When CaPtZn2 [Cmcm] is calculated with r²SCAN, the worst-axis ρ_0λ is 25.2 ×10⁻¹⁶ Ω m².
We ran r2SCAN+U on V2TaMgO6 [P1] and found that its mean atomic volume is 10.8 A^3/atom.
We ran r²SCAN on HfSc5 [C2/m] and found that its density of states at the Fermi level with spin-orbit coupling is 1.28 per eV per atom and its cohesive energy including spin-orbit coupling is 4.24 eV atom⁻¹.
When Pd2VSe3 [P21/m] is calculated with HSE06, the calculated electronic band gap is 0.00 eV.
We ran r²SCAN on K2BaCe3O8 [R3m] and found that its E(VB) − E(VB−1) is 0.02 eV.
When FeYO4 [I4_1/amd] is calculated with r2SCAN+U, the formation energy from the elements is -2.19 eV atom⁻¹.
When Be3AuRh2 [P4/mmm] is calculated with r²SCAN, the EFG tensor eigenvalue V_zz for Rh is 1.89 ×10²¹ V/m² and the Rh-site field-gradient asymmetry parameter is 0.00.
When FeCuLiO4 [Imma] is calculated with r2SCAN+U, the effective mass of holes in the b direction is 2.4 m0, the c-axis hole effective mass is 2.9 m0 and the a-axis hole mass m_h,a is 8.3 m0.